Q: What does r²SCAN+rVV10 give for KCdAs (space group P4/nmm) (temperature: 300)?
A: The c-axis phonon thermal conductivity κ_ph at T = 300 K (Boltzmann transport equation, r²SCAN meta-GGA) is 1.31 W/m-K.

Q: What does r2SCAN give for BiIrSe (space group P213) (temperature: 300)?
A: The c-axis phonon thermal conductivity κ_ph at T = 300 K (Boltzmann transport equation, r²SCAN meta-GGA) is 11.82 W/m-K.